Simulation summary

## Ga2Ca3 (space group Immm)
DFT (r2SCAN) results
Ca 3d partial density of states at the Fermi level per eV per Ca atom: 0.33
Ga 4s partial density of states at the Fermi level per eV per Ga atom: 0.014
Ga 4p partial density of states at the Fermi level per eV per Ga atom: 0.49

## HfAuZn2 (space group Cmcm)
DFT (r2SCAN) results
Hf 5d partial density of states at the Fermi level per eV per Hf atom: 0.98
Au 5d partial density of states at the Fermi level per eV per Au atom: 0.071
Zn 3d partial density of states at the Fermi level per eV per Zn atom: 0.012

## BiZnAu4La2 (space group P-3m1)
DFT (r2SCAN) results
La 5d partial density of states at the Fermi level per eV per La atom: 0.57
La 4f partial density of states at the Fermi level per eV per La atom: 0.075
Au 5d partial density of states at the Fermi level per eV per Au atom: 0.045
Zn 3d partial density of states at the Fermi level per eV per Zn atom: 0.005
Bi 6s partial density of states at the Fermi level per eV per Bi atom: 0.031
Bi 6p partial density of states at the Fermi level per eV per Bi atom: 0.42

## Ga3Ru2Y3 (space group Cmcm)
DFT (r2SCAN) results
Y 4d partial density of states at the Fermi level per eV per Y atom: 0.56
Ru 4d partial density of states at the Fermi level per eV per Ru atom: 0.58
Ga 4s partial density of states at the Fermi level per eV per Ga atom: 0.023
Ga 4p partial density of states at the Fermi level per eV per Ga atom: 0.38

## LaBi2Cu2O4Se2 (space group I4/mmm)
r2SCAN+rVV10 results
La 5d partial density of states at the Fermi level per eV per La atom: 0.008
La 4f partial density of states at the Fermi level per eV per La atom: 0.002
Bi 6s partial density of states at the Fermi level per eV per Bi atom: 0.020
Bi 6p partial density of states at the Fermi level per eV per Bi atom: 0.037
Cu 3d partial density of states at the Fermi level per eV per Cu atom: 0.43
O 2p partial density of states at the Fermi level per eV per O atom: 0.016

## SnGa6 (space group P4/nbm)
DFT (r2SCAN) results
Ga 4s partial density of states at the Fermi level per eV per Ga atom: 0.065
Ga 4p partial density of states at the Fermi level per eV per Ga atom: 0.26
Sn 5s partial density of states at the Fermi level per eV per Sn atom: 0.068
Sn 5p partial density of states at the Fermi level per eV per Sn atom: 0.29

## MoTi3C4 (space group R-3m)
DFT (r2SCAN) results
Ti 3d partial density of states at the Fermi level per eV per Ti atom: 0.27
Mo 4d partial density of states at the Fermi level per eV per Mo atom: 0.52
C 2p partial density of states at the Fermi level per eV per C atom: 0.14

## ZnPdBa (space group P213)
DFT (r2SCAN) results
Ba 5d partial density of states at the Fermi level per eV per Ba atom: 0.87
Pd 4d partial density of states at the Fermi level per eV per Pd atom: 0.16
Zn 3d partial density of states at the Fermi level per eV per Zn atom: 0.010

## Pd7Zn (space group Fm-3m)
DFT (r2SCAN) results
Pd 4d partial density of states at the Fermi level per eV per Pd atom: 1.43
Zn 3d partial density of states at the Fermi level per eV per Zn atom: 0.005

## Sc5CS4 (space group I4/m)
DFT (r2SCAN) results
Sc 3d partial density of states at the Fermi level per eV per Sc atom: 0.77
C 2p partial density of states at the Fermi level per eV per C atom: 0.057
S 3p partial density of states at the Fermi level per eV per S atom: 0.056

## Cu3Au-type InNi3
DFT (r2SCAN) results
Ni 3d partial density of states at the Fermi level per eV per Ni atom: 0.75
In 5s partial density of states at the Fermi level per eV per In atom: 0.11
In 5p partial density of states at the Fermi level per eV per In atom: 0.14

## ordered Hf0.25Zr0.75Ru (space group R-3m)
DFT (r2SCAN) results
Hf 5d partial density of states at the Fermi level per eV per Hf atom: 0.16
Zr 4d partial density of states at the Fermi level per eV per Zr atom: 0.19
Ru 4d partial density of states at the Fermi level per eV per Ru atom: 0.16

## MgPd14In (space group P4/mmm)
DFT (r2SCAN) results
Pd 4d partial density of states at the Fermi level per eV per Pd atom: 1.21
In 5s partial density of states at the Fermi level per eV per In atom: 0.074
In 5p partial density of states at the Fermi level per eV per In atom: 0.17

## Co8Zr3Mg (space group R3m)
DFT (r2SCAN) results
Zr 4d partial density of states at the Fermi level per eV per Zr atom: 0.59
Co 3d partial density of states at the Fermi level per eV per Co atom: 1.08

## Zn5Au2Sr (space group Immm)
DFT (r2SCAN) results
Sr 4d partial density of states at the Fermi level per eV per Sr atom: 0.68
Au 5d partial density of states at the Fermi level per eV per Au atom: 0.061
Zn 3d partial density of states at the Fermi level per eV per Zn atom: 0.006

## Ag2Mg15Sr2 (space group R-3m)
DFT (r2SCAN) results
Sr 4d partial density of states at the Fermi level per eV per Sr atom: 1.22
Ag 4d partial density of states at the Fermi level per eV per Ag atom: 0.030

## Sc5Ge4 (space group Pnma)
DFT (r2SCAN) results
Sc 3d partial density of states at the Fermi level per eV per Sc atom: 0.55
Ge 4s partial density of states at the Fermi level per eV per Ge atom: 0.017
Ge 4p partial density of states at the Fermi level per eV per Ge atom: 0.25

## InAuBa2 (space group P4/mmm)
DFT (r2SCAN) results
Ba 5d partial density of states at the Fermi level per eV per Ba atom: 0.70
Au 5d partial density of states at the Fermi level per eV per Au atom: 0.035
In 5s partial density of states at the Fermi level per eV per In atom: 0.033
In 5p partial density of states at the Fermi level per eV per In atom: 0.83

## Zn2AuZr (space group Cmcm)
DFT (r2SCAN) results
Zr 4d partial density of states at the Fermi level per eV per Zr atom: 1.18
Au 5d partial density of states at the Fermi level per eV per Au atom: 0.080
Zn 3d partial density of states at the Fermi level per eV per Zn atom: 0.013

## Ba2Pd4GaSn3 (space group P-4m2)
DFT (r2SCAN) results
Ba 5d partial density of states at the Fermi level per eV per Ba atom: 0.67
Pd 4d partial density of states at the Fermi level per eV per Pd atom: 0.29
Ga 4s partial density of states at the Fermi level per eV per Ga atom: 0.058
Ga 4p partial density of states at the Fermi level per eV per Ga atom: 0.85
Sn 5s partial density of states at the Fermi level per eV per Sn atom: 0.056
Sn 5p partial density of states at the Fermi level per eV per Sn atom: 0.80

## CuRh2Ti3 (space group P4/mmm)
DFT (r2SCAN) results
Ti 3d partial density of states at the Fermi level per eV per Ti atom: 0.91
Rh 4d partial density of states at the Fermi level per eV per Rh atom: 0.61
Cu 3d partial density of states at the Fermi level per eV per Cu atom: 0.087

## Sc6AgAl2 (space group P42/mnm)
DFT (r2SCAN) results
Sc 3d partial density of states at the Fermi level per eV per Sc atom: 1.05
Ag 4d partial density of states at the Fermi level per eV per Ag atom: 0.077
Al 3p partial density of states at the Fermi level per eV per Al atom: 0.24

## Ba3Ca2Mg2Au4 (space group P-3m1)
DFT (r2SCAN) results
Ba 5d partial density of states at the Fermi level per eV per Ba atom: 0.83
Ca 3d partial density of states at the Fermi level per eV per Ca atom: 0.29
Au 5d partial density of states at the Fermi level per eV per Au atom: 0.031

## Rh3ZrSi2 (space group C2/m)
DFT (r2SCAN) results
Zr 4d partial density of states at the Fermi level per eV per Zr atom: 0.74
Rh 4d partial density of states at the Fermi level per eV per Rh atom: 0.44
Si 3p partial density of states at the Fermi level per eV per Si atom: 0.26